Calculated properties

B4 ZnO, palladium interstitial defect (Pd(i)), growth conditions chosen to minimise the dopant's formation energy, Pd chemical potential 0 eV referenced to the element by r²SCAN with HSE06 band edges (remark: a lower state may be missing; the defect may not keep this charge in a larger cell; an unsure finite-size correction; not checked against measurements) -> ΔE_f(q = +4) with the Fermi energy at the VBM 1.54 eV
4H-SiC, beryllium substituting for carbon (BeC), Wyckoff 2a site with 4 Si neighbours, mean distance 1.89 Å, chemical potentials set to the elemental phases by HSE (remark: not checked against measurements) -> ΔE_f(q = -1) with the Fermi energy at the VBM 7.50 eV, ΔE_f(q = -2) with the Fermi energy at the VBM 9.72 eV
ZnInGaO4 (R3m), boron interstitial defect (B(i)), growth conditions chosen to minimise the dopant's formation energy, B chemical potential -2.19 eV referenced to the element by r²SCAN with HSE06 band edges (remark: a lower state may be missing; an unsure finite-size correction; not checked against measurements) -> ΔE_f(q = +3) with the Fermi energy at the VBM -5.38 eV, E_form (E_F at midgap) -0.83 eV
ordered Hf0.5Zr0.5O2 (P-1), lithium interstitial defect (Li(i)), chemically ordered alloy, growth conditions giving the lowest formation energy, Δμ(Li) = -0.61 eV with respect to elemental Li by r²SCAN with HSE06 band edges + a polaron self-interaction correction (remark: a lower state may be missing; not checked against measurements) -> ΔE_f(q = 0) with the Fermi energy at the VBM 1.63 eV
zinc-blende AlAs (F-43m), strontium substituting for aluminum (SrAl), using elemental reference phases for the atomic chemical potentials by HSE (remark: not converged with the cell's size; not checked against measurements) -> ΔE_f(q = +1) with the Fermi energy at the VBM 1.30 eV
B-Ta2O5 (C2/c), phosphorus substituting for oxygen (PO), Wyckoff 8f, CN = 2 (Ta), ⟨d⟩ = 1.92 Å, best-case growth for this defect, μ − μ(element) = -0.21 eV for P and -3.59 eV for O by r²SCAN with HSE06 band edges (remark: not checked against measurements) -> ΔE_f(q = +5) with the Fermi energy at the VBM -13.23 eV, ΔE_f(q = +4) with the Fermi energy at the VBM -9.65 eV, ΔE_f(q = +2) with the Fermi energy at the VBM -3.19 eV, ΔE_f(q = 0) with the Fermi energy at the VBM 4.31 eV
rutile TiO2 (P4_2/mnm), nitrogen substituting for oxygen (NO), at the chemical-potential limit giving the lowest formation energy, Δμ(N) = -1.03 eV, Δμ(O) = -3.54 eV (elemental references) by r²SCAN with HSE06 band edges (remark: not checked against measurements) -> ΔE_f(q = +4) with the Fermi energy at the VBM -3.22 eV, ΔE_f(q = +2) with the Fermi energy at the VBM 0.07 eV, ΔE_f(q = +1) with the Fermi energy at the VBM 1.53 eV, ΔE_f(q = 0) with the Fermi energy at the VBM 2.48 eV, ΔE_f(q = -1) with the Fermi energy at the VBM 3.73 eV, E_form (E_F at midgap) 2.05 eV
zinc-blende ZnSe (F-43m), interstitial P, in the growth that favours it most, with chemical potentials relative to the elements of 0 eV for P by r²SCAN with HSE06 band edges (remark: a lower state may be missing; not checked against measurements) -> ΔE_f(q = +2) with the Fermi energy at the VBM 2.09 eV, ΔE_f(q = +1) with the Fermi energy at the VBM 2.35 eV, ΔE_f(q = -1) with the Fermi energy at the VBM 5.05 eV
trigonal YOF, tungsten substituting for yttrium (WY), at the chemical-potential limit giving the lowest formation energy, Δμ(W) = 0 eV, Δμ(Y) = -4.87 eV (elemental references) by r²SCAN with HSE06 band edges (remark: an unsure finite-size correction; not checked against measurements) -> ΔE_f(q = -4) with the Fermi energy at the VBM 27.33 eV
monoclinic As2Se3, copper substituting for arsenic (CuAs), Wyckoff site 4e with 3 Se neighbors at an average distance of 2.43 Å, under the growth conditions most favorable to the defect, Δμ_Cu = -0.31 eV and Δμ_As = -0.24 eV relative to the elemental phases by r²SCAN+rVV10 with HSE06 band edges (remark: the defect may not keep this charge in a larger cell; an unsure finite-size correction; not checked against measurements) -> ΔE_f(q = -4) with the Fermi energy at the VBM 8.37 eV
ZB InAs, silicon substituting for indium (SiIn), at the chemical-potential limit giving the lowest formation energy, Δμ(Si) = -0.14 eV, Δμ(In) = -0.64 eV (elemental references) by r²SCAN+rVV10 with HSE06 band edges (remark: not checked against measurements) -> ΔE_f(q = +1) with the Fermi energy at the VBM -0.13 eV, E_form (E_F at midgap) 0.08 eV
wurtzite CdS (P63mc), interstitial C, in the growth that favours it most, with chemical potentials relative to the elements of 0 eV for C by r²SCAN+rVV10 with HSE06 band edges (remark: a lower state may be missing; an unsure finite-size correction; not checked against measurements) -> ΔE_f(q = +4) with the Fermi energy at the VBM 2.35 eV, ΔE_f(q = +3) with the Fermi energy at the VBM 2.51 eV
zinc-blende Ge0.5Si0.5, gallium substituting for germanium (GaGe), at the chemical-potential limit giving the lowest formation energy, Δμ(Ga) = 0 eV, Δμ(Ge) = 0 eV (elemental references) by r²SCAN with HSE06 band edges + a hydrogenic model with r²SCAN's band mass (remark: not checked against measurements) -> ΔE_f(q = 0) with the Fermi energy at the VBM 0.72 eV
bixbyite In2O3 (Ia-3), palladium substituting for indium (PdIn), 8a site, 6-fold coordinated by O, average neighbour distance 2.18 Å, at the chemical potentials giving the lowest formation energy, μ_Pd = -0.08 eV and μ_In = -2.98 eV referenced to the elements by r²SCAN with HSE06 band edges + a polaron self-interaction correction (remark: not checked against measurements) -> ΔE_f(q = 0) with the Fermi energy at the VBM 0.55 eV
wurtzite AlN, nickel substituting for aluminum (NiAl), at the chemical-potential limit giving the lowest formation energy, Δμ(Ni) = 0 eV, Δμ(Al) = -2.23 eV (elemental references) by r²SCAN with HSE06 band edges (remark: not checked against measurements) -> ΔE_f(q = +2) with the Fermi energy at the VBM 1.92 eV, ΔE_f(q = +1) with the Fermi energy at the VBM 2.00 eV, ΔE_f(q = 0) with the Fermi energy at the VBM 2.75 eV, ΔE_f(q = -1) with the Fermi energy at the VBM 5.41 eV, ΔE_f(q = -2) with the Fermi energy at the VBM 10.19 eV, E_form (E_F at midgap) 2.61 eV
ordered PbZr0.5Ti0.5O3 (R3m), gallium substituting for titanium (GaTi), at the chemical-potential limit giving the lowest formation energy, Δμ(Ga) = -3.57 eV, Δμ(Ti) = -8.05 eV (elemental references) by r²SCAN with HSE06 band edges (remark: not checked against measurements) -> ΔE_f(q = +1) with the Fermi energy at the VBM 1.82 eV, ΔE_f(q = -1) with the Fermi energy at the VBM 1.85 eV, E_form (E_F at midgap) -0.09 eV
hexagonal La2O3, molybdenum substituting for lanthanum (MoLa), at the chemical-potential limit giving the lowest formation energy, Δμ(Mo) = 0 eV, Δμ(La) = -3.86 eV (elemental references) by r²SCAN with HSE06 band edges (remark: not checked against measurements) -> ΔE_f(q = +3) with the Fermi energy at the VBM -6.85 eV, ΔE_f(q = +2) with the Fermi energy at the VBM -4.30 eV, ΔE_f(q = +1) with the Fermi energy at the VBM -1.14 eV, ΔE_f(q = 0) with the Fermi energy at the VBM 2.89 eV, ΔE_f(q = -1) with the Fermi energy at the VBM 6.43 eV, ΔE_f(q = -2) with the Fermi energy at the VBM 10.62 eV
B4C (Cm), hydrogen interstitial defect (H(i)), growth conditions chosen to minimise the dopant's formation energy, H chemical potential -0.71 eV referenced to the element by r²SCAN with HSE06 band edges (remark: a lower state may be missing; not checked against measurements) -> ΔE_f(q = +1) with the Fermi energy at the VBM 0.53 eV, ΔE_f(q = 0) with the Fermi energy at the VBM 3.51 eV, ΔE_f(q = -1) with the Fermi energy at the VBM 5.21 eV, E_form (E_F at midgap) 2.42 eV
2H-WSe2 (P6_3/mmc), potassium substituting for tungsten (KW), at the chemical-potential limit giving the lowest formation energy, Δμ(K) = -2.35 eV, Δμ(W) = -1.76 eV (elemental references) by r²SCAN+rVV10 with HSE06 band edges (remark: the defect may not keep this charge in a larger cell; an unsure finite-size correction; not checked against measurements) -> ΔE_f(q = -4) with the Fermi energy at the VBM 10.91 eV
zinc-blende BP (F-43m), oxygen interstitial defect (O(i)), growth conditions chosen to minimise the dopant's formation energy, O chemical potential -3.59 eV referenced to the element by r²SCAN with HSE06 band edges (remark: a lower state may be missing; not checked against measurements) -> ΔE_f(q = 0) with the Fermi energy at the VBM 3.57 eV, E_form (E_F at midgap) 3.57 eV
Si2ON2 (Cmc21), Au on Si's site, with the pure elements as reservoirs by HSE (remark: an unsure finite-size correction; not checked against measurements) -> ΔE_f(q = -5) with the Fermi energy at the VBM 32.84 eV
zinc-blende InSb, aluminum substituting for indium (AlIn), at the chemical-potential limit giving the lowest formation energy, Δμ(Al) = -0.07 eV, Δμ(In) = 0 eV (elemental references) by r²SCAN+rVV10 with HSE06 band edges (remark: an unsure finite-size correction; not checked against measurements) -> ΔE_f(q = 0) with the Fermi energy at the VBM 0.06 eV, E_form (E_F at midgap) 0.06 eV
low quartz (SiO2), cerium substituting for silicon (CeSi), at the chemical-potential limit giving the lowest formation energy, Δμ(Ce) = -6.16 eV, Δμ(Si) = -4.05 eV (elemental references) by r²SCAN with HSE06 band edges (remark: not converged with the cell's size; an unsure finite-size correction; not checked against measurements) -> ΔE_f(q = +2) with the Fermi energy at the VBM 1.54 eV
zinc-blende BAs, magnesium interstitial defect (Mg(i)), growth conditions chosen to minimise the dopant's formation energy, Mg chemical potential -1.51 eV referenced to the element by r²SCAN with HSE06 band edges (remark: a lower state may be missing; not checked against measurements) -> ΔE_f(q = +2) with the Fermi energy at the VBM 4.21 eV, ΔE_f(q = +1) with the Fermi energy at the VBM 5.81 eV, E_form (E_F at midgap) 6.04 eV
rutile SnO2 (P42/mnm), interstitial Cu, in the growth that favours it most, with chemical potentials relative to the elements of 0 eV for Cu by r²SCAN with HSE06 band edges + a hydrogenic model with r²SCAN's band mass (remark: a lower state may be missing; not checked against measurements) -> ΔE_f(q = 0) with the Fermi energy at the VBM 2.62 eV
h-BN (P6_3/mmc), carbon interstitial defect (C(i)), using elemental reference phases for the atomic chemical potentials by HSE (remark: a lower state may be missing; not checked against measurements) -> ΔE_f(q = -2) with the Fermi energy at the VBM 13.39 eV
cubic Sc2O3 (Ia-3), La on Sc's site, on the 8a site with 6 O neighbours at a mean 2.12 Å, in the growth that favours it most, with chemical potentials relative to the elements of -7.85 eV for La and -8.01 eV for Sc by r²SCAN with HSE06 band edges (remark: not checked against measurements) -> ΔE_f(q = +2) with the Fermi energy at the VBM 1.52 eV, ΔE_f(q = 0) with the Fermi energy at the VBM 1.61 eV, E_form (E_F at midgap) 1.61 eV
YAl3N4 (Cm), arsenic substituting for aluminum (AsAl), ordered-alloy cell, site 2a, N coordination number 4, mean distance to these N atoms 1.96 Å, with elemental reference states as the atomic chemical potentials by HSE (remark: not checked against measurements) -> ΔE_f(q = -4) with the Fermi energy at the VBM 17.19 eV
orthorhombic YF3 (Pnma), germanium substituting for yttrium (GeY), at the chemical-potential limit giving the lowest formation energy, Δμ(Ge) = 0 eV, Δμ(Y) = -7.87 eV (elemental references) by r²SCAN with HSE06 band edges (remark: not checked against measurements) -> ΔE_f(q = +1) with the Fermi energy at the VBM -2.09 eV, ΔE_f(q = 0) with the Fermi energy at the VBM 2.74 eV, ΔE_f(q = -1) with the Fermi energy at the VBM 6.63 eV, ΔE_f(q = -2) with the Fermi energy at the VBM 15.26 eV, E_form (E_F at midgap) 1.51 eV
alpha-As2Te3, gallium substituting for arsenic (GaAs), 4i site, CN = 6 (Te), d_avg = 2.88 Å, optimal growth limit for incorporation, with μ_Ga − μ_Ga(elemental) = -0.98 eV and μ_As − μ_As(elemental) = 0 eV by r²SCAN+rVV10 with HSE06 band edges (remark: not checked against measurements) -> ΔE_f(q = 0) with the Fermi energy at the VBM 0.56 eV, ΔE_f(q = -2) with the Fermi energy at the VBM 2.20 eV, E_form (E_F at midgap) 0.56 eV
baddeleyite (ZrO2), lithium substituting for zirconium (LiZr), at the chemical-potential limit giving the lowest formation energy, Δμ(Li) = -2.71 eV, Δμ(Zr) = -9.04 eV (elemental references) by r²SCAN with HSE06 band edges (remark: an unsure finite-size correction; not checked against measurements) -> ΔE_f(q = -3) with the Fermi energy at the VBM 9.02 eV, E_form (E_F at midgap) 1.21 eV
α-Al2O3, rhodium substituting for aluminum (RhAl), at the chemical-potential limit giving the lowest formation energy, Δμ(Rh) = 0 eV, Δμ(Al) = -5.93 eV (elemental references) by r²SCAN with HSE06 band edges (remark: a lower state may be missing; the defect may not keep this charge in a larger cell; an unsure finite-size correction; not checked against measurements) -> ΔE_f(q = +4) with the Fermi energy at the VBM -1.43 eV